First-principles data

[r2SCAN+rVV10] adsorbed SnF4 on bare Cu(111), molecularly adsorbed at 1.14 per nm² (remark: partly dissociated, with a bond stretched by over 18%): shortest interfacial F-Cu bond, adsorbate F to substrate Cu = 2.01 Å, largest-magnitude change in Sn-F bond length on adsorption (signed) = 0.340 Å
[r2SCAN+rVV10] atomic fluorine adsorbate on unpassivated Cu2O(111), θ = 0.81 nm⁻² (remark: the gap nearly closes, so it's sensitive to the cell and method; distant slab atoms move, so it may depend on the cell's size; the surface is metastable, as it has a lower form): shortest interfacial F-Cu bond, adsorbate F to substrate Cu = 1.79 Å